Calculated properties

Task: estimate the PBEsol ΔSCF on r²SCAN+rVV10 geometries result for a surface Y atom (bonded to 5 O, and to F of the adsorbate; 0.9 Å below the adsorbate-free surface's top heavy atom; one of 2 alike) beside reacted MoF6 (split into F5Mo (on O and Y) and F (on Y)) on bare (111) slab of bixbyite-phase Y2O3 (areal coverage of 0.52 per square nanometer) (remark: its lab check passed, but had no case like this; its calibration, in a metal, may not carry over; other products may be lower; less sure for a transition metal in a compound).
Answer: BE(Y 3d5/2) relative to E_vac of the surface prior to adsorption (single-line experimental calibration) 161.01 eV